amorphous MoO3 with 4.1 OH per nm² (a model of molybdenum's native oxide), H2 adsorbed on a full inhibitor layer of ethanol (bound by EtOH + OH* → C2H5O* + H2O; 3.4 per nm²), 1.46 nm² cell / r2SCAN+rVV10 (remark: one patch of a glass that a learned potential made) / minimum H(molecule)–Mo(surface) distance: 3.30 angstrom / net molecular charge in the adsorbed state (Bader partitioning): 0.00 e
amorphous TiO2 with 4.1 OH per nm², carrying the product of O-H* + Mo(MeCp)(CO)2(NO) → O-Mo(CO)2(NO)* + MeCpH, H2 adsorbed, 1.46 nm² cell / r2SCAN+rVV10 (remark: one patch of a glass that a learned potential made) / minimum H(molecule)–Mo(surface) distance: 2.13 angstrom / largest adsorption-induced H–H bond stretch in the molecule: 3 % / net molecular charge in the adsorbed state (Bader partitioning): 0.02 e